At the PET-MAD-S 1.6 (machine-learned potential) level, TiNb2TaC4 (P2/m) ((010) plane strained biaxially by -0.8%) shows a mean atomic volume of 10.8 Å³ per atom.
At the PBE level, ordered Sb0.5P0.5As2Ga2 (Cm) shows a mean distance d_avg of the 4 nearest atoms from the Sb site of 2.806 Å.
According to LDA (VWN), TiNbCu4 (Amm2) has a DOS within ~0.2 eV of E_F of 0.659 states/eV per atom.
According to PBE, Sr2MnCoO6 (Fm-3m) has an enthalpy of formation of -1.92 eV/atom.